Simulation summary

Sr2CaMgC4O12 (space group Pm)
functional: PBEsol
remark: doubtful: it includes the strain energy of another functional's geometry
enthalpy of mixing ΔH_mix from the Pmc21 end members SrCaC2O6 and SrMgC2O6: -6.640 meV/atom